DFT results

Compound & System & Theory & Remark & Harmonic copper–oxygen stretch constant for the 2 closest oxygen atoms [eV/Å²] & Spring constant for stretching between copper and the 3rd to 4th closest oxygen atoms [eV/Å²] & Harmonic copper–magnesium stretch constant for the 2 closest magnesium atoms [eV/Å²] & Spring constant for stretching between copper and the 3rd to 4th closest magnesium atoms [eV/Å²] \\
\hline
magnesia & interstitial copper (Cu$_{i}$), +2 charge state with 1 unpaired e⁻ & PBEsol & its small supercell probably lowers the symmetry; rough, as an atom is too loosely held to be harmonic; sensitive to a small gap between the defect's levels & 15.1 & 4.6 & 9.8 & 7.0 \\